{"formula": "the gas-phase ion-pair formation e⁻ + ZnH(NHtBu) → ZnH⁻ + NHtBu⁺ (rearranged) + e⁻", "xc": "CCSD(T)//ωB97X-D3(BJ)", "remark": "not checked against measurements", "thermochemical reaction threshold ΔE(0 K) [eV]": 7.80}
{"formula": "gas-phase dissociative ionization e⁻ + AsH(NEtMe)2 → AsH(NEtMe) + NEtMe⁺ (rearranged) + 2 e⁻", "xc": "B2GP-PLYP-D3(BJ)//ωB97X-D3(BJ)", "remark": "not checked against measurements", "thermochemical reaction threshold ΔE(0 K) [eV]": 7.45}